Al-substituted rutile TiO₂ with interstitial hydrogen (8-f.u. supercell, 1 Al_Ti, 1 H_i), lowest-energy arrangement considered, -2% biaxial epitaxial strain, (001) film, SG P1
functional: PBEsol
remark: not checked against measurements
wavenumber of the lowest-lying optic mode at the Brillouin-zone centre (25-atom cell, no LO–TO splitting): 37 cm-1
Gamma-point frequency of the top optical branch (25-atom cell, nonanalytic term omitted): 3097 cm-1

anatase TiO₂ co-doped with 2 La and 1 Mo on Ti sites per 8 formula units, lowest-energy config. found, stress σ = 0, s.g. P1
functional: PBEsol
remark: not checked against measurements; the anatase cell is probably only metastable; the anatase cell is partly reconstructed
wavenumber of the lowest-lying optic mode at the Brillouin-zone centre (24-atom cell, no LO–TO splitting): 46 cm-1
Gamma-point frequency of the top optical branch (24-atom cell, nonanalytic term omitted): 856 cm-1

rutile TiO2 with 1 Y for Ti and 1 Cl for O in 8 formula units, lowest arrangement found, stress-free, space group Cm
functional: PBEsol
remark: not checked against measurements
wavenumber of the lowest-lying optic mode at the Brillouin-zone centre (24-atom cell, no LO–TO splitting): 31 cm-1
Gamma-point frequency of the top optical branch (24-atom cell, nonanalytic term omitted): 805 cm-1

rutile TiO₂ with 1 Ti replaced by Pb and 2 by Ta in a supercell of 8 formula units, lowest in energy of the arrangements tried, relaxed to σij = 0, Cm space group
functional: PBEsol
remark: not checked against measurements
wavenumber of the lowest-lying optic mode at the Brillouin-zone centre (24-atom cell, no LO–TO splitting): 46 cm-1
Gamma-point frequency of the top optical branch (24-atom cell, nonanalytic term omitted): 875 cm-1

(Y, Ta) co-doped SrHfO₃ perovskite (1 Y and 1 Ta on Hf sites per 8 f.u.), space group P1̄, lowest-energy configuration sampled, fully relaxed at zero pressure
functional: PBEsol
remark: not checked against measurements
wavenumber of the lowest-lying optic mode at the Brillouin-zone centre (40-atom cell, no LO–TO splitting): 61 cm-1
Gamma-point frequency of the top optical branch (40-atom cell, nonanalytic term omitted): 806 cm-1

TiO₂ (anatase, 8 f.u.) with La on 1 of the Ti sites and 1 H in interstitial positions, lowest-energy config. found, stress σ = 0, s.g. P1
functional: PBEsol
remark: not checked against measurements
wavenumber of the lowest-lying optic mode at the Brillouin-zone centre (25-atom cell, no LO–TO splitting): 57 cm-1
Gamma-point frequency of the top optical branch (25-atom cell, nonanalytic term omitted): 3288 cm-1

Sr-substituted rutile TiO₂ with interstitial hydrogen (8-f.u. supercell, 1 Sr_Ti, 2 H_i), lowest in energy of the arrangements tried, relaxed to σij = 0, Cm space group
functional: PBEsol
remark: not checked against measurements; the rutile cell is partly reconstructed
wavenumber of the lowest-lying optic mode at the Brillouin-zone centre (26-atom cell, no LO–TO splitting): 61 cm-1
Gamma-point frequency of the top optical branch (26-atom cell, nonanalytic term omitted): 3504 cm-1

rutile-type TiO₂–SiO₂ superlattice with (001) interfaces, 1 and 1 cation planes in turn, stress-free, space group Cmmm
functional: PBEsol
remark: not checked against measurements
wavenumber of the lowest-lying optic mode at the Brillouin-zone centre (12-atom cell, no LO–TO splitting): 72 cm-1
Gamma-point frequency of the top optical branch (12-atom cell, nonanalytic term omitted): 848 cm-1

TiO₂:Si (rutile, 1 Si_Ti in 8 f.u.), C2/m film in (110) orientation, strained 0% along both in-plane directions
functional: PBEsol
remark: not checked against measurements; for one orientation of the dopants
wavenumber of the lowest-lying optic mode at the Brillouin-zone centre (24-atom cell, no LO–TO splitting): 72 cm-1
Gamma-point frequency of the top optical branch (24-atom cell, nonanalytic term omitted): 812 cm-1

anatase TiO2 with 1 Zr for Ti in 8 formula units, stress-free, space group P-42m
functional: PBEsol
remark: not checked against measurements
wavenumber of the lowest-lying optic mode at the Brillouin-zone centre (24-atom cell, no LO–TO splitting): 57 cm-1
Gamma-point frequency of the top optical branch (24-atom cell, nonanalytic term omitted): 830 cm-1

Ruddlesden-Popper-type Ba₃Zr₂O₇, (001) film at 0% biaxial strain, space group Cmcm
functional: PBEsol
remark: not checked against measurements; functionals give different space groups
wavenumber of the lowest-lying optic mode at the Brillouin-zone centre (24-atom cell, no LO–TO splitting): 45 cm-1
Gamma-point frequency of the top optical branch (24-atom cell, nonanalytic term omitted): 776 cm-1

perovskite-type BaTiO₃ with 2 Al on the Ti sublattice and 1 vacancy on the O sublattice per 8 formula units, space group P4mm, lowest-energy configuration sampled, fully relaxed at zero pressure
functional: PBEsol
remark: not checked against measurements
wavenumber of the lowest-lying optic mode at the Brillouin-zone centre (39-atom cell, no LO–TO splitting): 88 cm-1
Gamma-point frequency of the top optical branch (39-atom cell, nonanalytic term omitted): 848 cm-1

anatase TiO2 with 2 La for Ti and 2 interstitial Li in 8 formula units, lowest arrangement found, stress-free, space group P-1
functional: PBEsol
remark: not checked against measurements; the anatase cell is partly reconstructed
wavenumber of the lowest-lying optic mode at the Brillouin-zone centre (26-atom cell, no LO–TO splitting): 50 cm-1
Gamma-point frequency of the top optical branch (26-atom cell, nonanalytic term omitted): 828 cm-1

perovskite SrHfO3 with 2 Nb for Hf and 1 Sr vacancy in 8 formula units, lowest arrangement found, stress-free, space group P1
functional: PBEsol
remark: not checked against measurements
wavenumber of the lowest-lying optic mode at the Brillouin-zone centre (39-atom cell, no LO–TO splitting): 67 cm-1
Gamma-point frequency of the top optical branch (39-atom cell, nonanalytic term omitted): 841 cm-1

rutile TiO2, (100) film strained 50% of the way to the lattice of RuO2, space group Pnn2
functional: PBEsol
remark: not checked against measurements
wavenumber of the lowest-lying optic mode at the Brillouin-zone centre (24-atom cell, no LO–TO splitting): 54 cm-1
Gamma-point frequency of the top optical branch (24-atom cell, nonanalytic term omitted): 805 cm-1

rutile TiO2 with 2 Lu for Ti and 1 O vacancy in 12 formula units, lowest arrangement found, stress-free, space group Pm
functional: PBEsol
remark: not checked against measurements; the rutile cell can't hold a distortion that may lower it
wavenumber of the lowest-lying optic mode at the Brillouin-zone centre (35-atom cell, no LO–TO splitting): 37 cm-1
Gamma-point frequency of the top optical branch (35-atom cell, nonanalytic term omitted): 830 cm-1